Simulation summary

BaPtPdIn2 in P4/nmm, (100) surface, 4.7 Å film by r2SCAN+SOC (remark: doubtful: it includes the strain energy of another functional's geometry) -> surface energy 0.7 J m⁻²